Computed values

| Compound | Space group | System | Theory | Remark | Result |
|---|---|---|---|---|---|
| monoclinic hafnia | - | Mg_Hf-Ta_Hf associate, charge 0, spin 1/2, about C1 symmetry, nucleus: Hf with 7 O at 2.03 to 2.21 Å, 2.17 Å from the atom with the most spin | PBEsol on HSE06 geometries | this charge is never the stable one | net spin within the atom's Voronoi cell -0.011 electrons |
| tungsten carbide | P6̄m2 | Auᵢ migration | r²SCAN | not checked against measurements | in-plane migration barrier, (001) plane 2.64 eV; upper limit on the migration energy for diffusion in all three dimensions 4.21 eV; solution energy at the highest saddle point, relative to bulk Au 16.33 eV; energy of the true interstitial relative to the lowest-energy configuration, in which it occupies a host site 1.00 eV; migration barrier for purely interstitial diffusion, without occupying a host lattice site 4.67 eV |
| hydroxylated α-Al₂O₃(0001) with a bridging OH density of 15.3 nm⁻² | - | gain peak (mostly the rock of CH3 bonded to O) in the infrared difference spectrum (after less before, reacting groups only, field normal to the surface, 20 cm-1 line width) of the step O-H* + SiPh(OMe)3 → O-SiPh(OMe)2* + MeOH, 1.4 nm² cell | r2SCAN+rVV10 | such values missed their lab check in r2SCAN+rVV10; the product may have lower forms | harmonic vibrational frequency 1207 1/cm |
| H-covered Ge(001)-2×1 | - | reaction SiH3(g) + H* → SiH4(g) (abstraction by a radical) at a surface Ge atom, 2.56 nm² cell | RPBE//r2SCAN+rVV10 | r2SCAN+rVV10 missed its lab check on barriers; no saddle was found | overall barrier height, largest energy difference between any state and a later, higher one, counting desorption 0.00 eV |
| silicon | - | Ge_Si-Siᵢ associate, net spin 1 μB at charge +1 and 0 μB at charge 0, in a metastable form at charge +1 | r²SCAN | it has rearranged away from the named sites; one charge is never the lowest (negative U); one vibration describes it poorly; from an extrapolated curve; such barriers missed their lab check, and real ones can be far lower | classical electron-capture energy barrier from the crossing of the configuration-coordinate curves, initial charge +1 0.26 eV |
| Ga₂O₃ (amorphous) | - | O atom (bonded to 3 Ga; 3.08 Å from the defect) at an O vacancy (charge +2; the missing O was bonded to 3 Ga; nearest metals Ga at 1.7 Å, Ga at 2.0 Å, Ga at 2.8 Å, Ga at 3.3 Å and Ga at 3.3 Å) | HSE06 on r2SCAN geometries | such values missed their lab check; a learned potential made the glass; includes a lasting rearrangement of the glass | C_Q(¹⁷O) 6.34 MHz |
| free h-BN monolayer in vacuum | - | one impact of a neutral 25 eV Ar atom, incident along the normal, aimed at a point 0.1 Å from the highest B atom, on a line that passes 0.10 Å from B at the top and 1.38 Å from N at the top, slab at 0 K, depths below the host's highest atom, negative above it | r2SCAN molecular dynamics | one trajectory, not a mean | projectile kinetic energy at 72.9 fs 0.62 eV; projectile kinetic energy at 107.4 fs 0.83 eV |
| reaction cyclo[CHCHCHCHCHCHCHCH]* → cyclo[CCHCHCHCHCHCHCH]* + H* on Al/Cu-terminated η2-CuAl(001) (axes b < c < a) | - | - | RPBE//rev-vdW-DF2 | a much lower path may exist | barrier height from the adsorbed reactant to the transition state 1.85 eV; energy of the activated complex relative to the reactant in the gas phase 0.67 eV |
| fluorinated monoclinic HfO₂(1̄11) surface at a F coverage of 18.3 nm⁻² | - | reaction Hf(tfac)2* + 2 F* → Hf vacancy + HfF2(tfac)2(g) (tfac = trifluoroacetylacetonate) at a top Hf atom (originally bonded to 6 F; already out on the surface, 6.3 Å from its lattice site), in a rebuilt form of the surface, 1.31 nm² cell | ωB97M-V//r2SCAN+rVV10 | not checked against measurements; crowded by its periodic images; the surface has many rebuilt forms, and lower ones may exist; the surface is metastable, as it has a lower form | etch product desorption energy 3.86 eV |
| Si on Hf's site near the interface of monoclinic HfO2(001) on amorphous SiO2 | - | 0.4 Å into the monoclinic HfO2 from interface 2, at a site bonded to 7 O | r²SCAN | one site in one model; a metastable level in HSE06; includes a wider rearrangement of the stack; not converged with the cell's size; the same calculation in HSE06 missed its lab check | Et − EV (-1/-2, m-HfO₂) 4.38 eV |
| SiN:H (Si-rich, amorphous, H content 13 at.%, model Si₅₂N₅₆H₁₆) | - | reaction Si-H + HBr → Si-Br + H2 of one molecule with one Si-H bond, at one 1.48 Å bond picked as typical, with the attacked Si bonded to 1 H, 2 N and 1 Si, and the leaving H to 1 Si | r2SCAN+rVV10 | this method missed its lab check on reaction energies; the glass is a bond-switching model | reaction free energy ΔG (T = 25 °C, p = 1 bar for each gas, byproduct desorbed into the gas) -0.05 eV; reaction free energy ΔG (T = 400 °C, p = 1 bar for each gas, byproduct desorbed into the gas) 0.06 eV; reaction free energy ΔG (T = 900 °C, p = 1 bar for each gas, byproduct desorbed into the gas) 0.19 eV |
| α-cristobalite SiO2(101) with 4.9 single silanols per nm² | - | etch step (*O)3SiF + HF(g) + H2O(g) → (*O)2SiF2 + *OH + H2O(g) (HF breaking the Si-O back bond, with H2O as the proton's relay; biaxially strained by -2%), 1.57 nm² cell | rev-vdW-DF2//r2SCAN+rVV10 | r2SCAN+rVV10 missed its lab check on barriers; a better way to the gas may need less | overall activation barrier including desorption (largest uphill energy difference from any state to a later one) 1.57 eV |
| CF₃C(O)CCO(ads) → CC(CF₃)O(ads) + CO(ads) on Rh(100) | - | - | harmonic transition-state theory on optB88-vdW//rev-vdW-DF2 | the same calculation in rev-vdW-DF2 missed its lab check on barriers | decadic logarithm of the forward rate coefficient in s⁻¹ at 200 °C 7.8; decadic logarithm of the forward rate coefficient in s⁻¹ at 300 °C 8.8; decadic logarithm of the forward rate coefficient in s⁻¹ at 400 °C 9.4; log10(k_rev/s⁻¹) at 300 °C, per site at unit coverages 1.4 |
| an extra Ir atom in amorphous SiO2 with one OH group to six Si | - | mean over cells' lowest sites | PBEsol on r2SCAN geometries | not checked against measurements; the glass is a bond-switching model | E(2+/1+) - E_VBM 0.50 eV; E(1+/0) - E_VBM 2.29 eV; acceptor ionization energy (0/1-) 3.23 eV |
| aluminum nitride | - | Ca_Al-Zn_Al associate, charge 0, spin 1, about C1 symmetry, nucleus: N with 2 Al at 1.86 Å, 1 Zn at 2.04 Å and 1 Ca at 2.20 Å, 3.8 Å from the atom with the most spin | PBEsol on HSE06 geometries | - | a_iso(¹⁴N) 7.69 MHz; nitrogen-14 anisotropic hyperfine parameter (A∥ − a)/2 11.4 MHz; ¹⁴N quadrupole coupling constant e²qQ/h 3.58 MHz; net spin within the atom's Voronoi cell 0.558 electrons |
| clean GaP(110) slab | - | etch step (*Br)(*P)GaBr2 → the surface without it + GaBr3(g) (GaBr3 leaving; once the site has reacted with 3 Br2), 1.25 nm² cell | rev-vdW-DF2//r2SCAN+rVV10 | not checked against measurements | reaction energy to the separated products 0.92 eV |
| copper dialuminide | I4/mcm | random substitution of aluminum by molybdenum, 2.9 per 100 lattice sites, or 4% of the Al sites | GGA-PBEsol | - | minimum Mo–Mo nearest-neighbor distance 3.37 angstrom; d_min(Mo–Cu) 2.65 angstrom; d_min(Mo–Al) 2.52 angstrom; minimum Cu–Cu nearest-neighbor distance 2.34 angstrom; d_min(Cu–Al) 2.42 angstrom; minimum Al–Al nearest-neighbor distance 2.59 angstrom |
| magnesium oxide | - | point defect Tc_Mg, charge +1, spin 1, about D4h symmetry, nucleus: Tc with 6 O at 2.05 to 2.12 Å, part of the defect and with the most spin | PBEsol on HSE06 geometries | - | net spin within the atom's Voronoi cell 1.537 electrons |
| aqueous [As(C₃H₂O₄)(OH)₄]⁻ ⇌ [AsO₂(C₃H₂O₄)(OH)]²⁻ + H₂O + H⁺ | - | ligand, in any protonation state: malonate | PBE0-D3(BJ)/SMD//B3LYP-D4 with 12 explicit outer waters | the same calculation in ωB97M-V/SMD missed its lab check; the method's mean absolute error on like measurements is 2.2 log units | pKa value at 25 °C 5.3 |
| short-circuited Rh(111)/Hf₀.₅Zr₀.₅O₂(111)/Rh(111) capacitor with the film in the ferroelectric Pca2_1 phase | - | 6 cation planes thick, ordered alloy, fcc Rh strained to fit the film, abrupt single-domain model, polarization counted from cubic fluorite, with 1/2 H added for each outermost cation at its top interface, at the bottom electrode | LDA on r2SCAN+rVV10 geometries | the same calculation in r2SCAN+rVV10 missed its lab check; includes any change in the interface's bonding | n-type SBH difference between polarization states (away from minus toward the electrode) -0.10 eV |
| PtAl | P2₁3 | unsupported Ø 2.1 nm nanowire with [100] axial orientation, made, 116 atoms per repeat, as Al58Pt58 | RPBE on rescaled r2SCAN geometries | this method missed its lab check on elements' work functions | work function 4.57 eV |
| atomic H adsorbed on Ru(10-15) precovered with 2.4 Me-amd per nm² | - | 1.69 nm² cell, Me-amd: N,N'-dimethylacetamidinate | RPBE//rev-vdW-DF2 | the same calculation in rev-vdW-DF2 missed its lab check on clean surfaces | ΔE_form, H₂(g) reference -0.41 eV |
| H interstitial near the interfaces of ZrO₂ on SiO₂ on Si(001) | - | 2.4 Å into the amorphous ZrO2 from interface 2, the first interface of SiO2 with ZrO2, bonded to 1 O at charge +1, bonded to 2 Zr at charge -1 | r²SCAN | one site in one model; one charge is only metastable; the H stays a proton, with its electrons on the stack's own atoms; not converged with the cell's size; the same calculation in HSE06 missed its lab check | +1/0 CTL with respect to the VBM of Si 0.96 eV |
| amorphous In-Zn-O with In:Zn = 1:5 | - | O atom (bonded to 4 Zn; 3.60 Å from the defect) at interstitial H (charge +1; as a hydroxyl; nearest metals Zn at 2.3 Å, Zn at 2.4 Å, Zn at 2.5 Å, Zn at 2.5 Å and Zn at 2.8 Å) | HSE06 on r2SCAN geometries | such values missed their lab check; a learned potential made the glass | C_Q(¹⁷O) -1.41 MHz |
| H-WTe₂ monolayer on polar monolayer Ga₂S₃ with the α-In₂Se₃ structure | - | 1×1 on 1×1 cells, the polar layer strained to fit, the polar layer's dipole away from H-WTe2, which lies on its sixfold side | HSE06 on r2SCAN+rVV10 geometries | not checked against measurements | calculated bandgap 0.42 eV |
| InGaZnO₄ quenched into the amorphous state at 270 K ps⁻¹ | - | O atom (bonded to 1 In and 3 Ga; 2.51 Å from the defect) at an O vacancy with one H 2.7 Å away (charge -1; as H on metal; the missing O was bonded to 1 In, 1 Ga and 1 Zn; the metals nearest to the vacant site are In at 1.3 Å, Ga at 1.6 Å, Zn at 2.7 Å, In at 3.1 Å and Ga at 3.4 Å) | HSE06 on r2SCAN geometries | such values missed their lab check; a learned potential made the glass; metals trap two of the electrons, and in HSE06 such forms are almost never as stable as charge +1 | C_Q(¹⁷O) -2.52 MHz |
| IrOCp adsorbed on Ir(100) | - | - | r2SCAN+rVV10//rev-vdW-DF2 | the same calculation in rev-vdW-DF2 missed its lab check; an adsorbate's ring lies on the surface, and has nearly left its metal; some starts fell apart, so it may be short-lived | formation energy (reference phases: Ir(s), CH₄(g), H₂O(g), H₂(g)) 5.00 eV |
| an extra Br atom in amorphous Ru50Ta50 | - | in one cell, at the highest saddle of the easiest endless path, with nearby atoms Ru 2.43, Ta 2.49, Ta 2.50, Ru 2.53, Ta 2.62, Ru 2.70, Ru 2.76 Å away, without zero-point energy | PBEsol on rescaled r2SCAN geometries | not checked against measurements; for H in metallic glasses such barriers are mostly above the measured ones; a learned potential made the glass | activation energy for permeation per atom relative to Br₂ gas 3.77 eV |
| gas-phase CH₄ activation by RhCl₃ through oxidative addition to yield RhH(CH₃)Cl₃ | - | - | r2SCAN-D4//ωB97X-D3(BJ) | the same calculation in ωB97M-V missed its lab check on activation energies; a ground state's spin is unsure; a lower saddle may exist | enthalpic barrier at 298 K from infinitely separated reactants along the triplet reaction path 47.3 kJ/mol |
| tantalum disilicide | P6₂22 | La solute, rich limits set by the pure elements or spontaneous vacancies, ignoring other compounds | RPBE on r2SCAN geometries | the same calculation in r2SCAN missed its lab check | equilibrium activation energy Q for diffusion via Si vacancies in the Ta-rich limit, measured from its lowest-energy site 1.62 eV; equilibrium activation energy for diffusion by the Si vacancy mechanism, relative to its most stable site (Si-rich limit) 4.29 eV |
| Ru substituting for Cu at the coincidence interface of Al-terminated θ-CuAl2(001) with TiN(001) | - | one solute atom per 0.72 nm², matched at 1:4 surface cells, rotated by 0°, TiN strained by 0.3% and 0.3% | RPBE | the same calculation in r2SCAN missed its lab check; an idealized interface, with no sites tried inside the TiN | change in Griffith work of interfacial separation per solute atom (Rice-Wang, negative if embrittling), solute on the CuAl₂ fracture surface 0.56 eV |
| S diffusion into the Ti(0001) surface | - | 1.9 S atoms/nm², from its most stable site up to 2.15 Å deep to that 2.15 to 4.3 Å deep | RPBE on rescaled rev-vdW-DF2 geometries | not checked against measurements; magnetic, but relaxed without spin | overall electronic energy barrier (w/o ZPVE) 1.37 eV |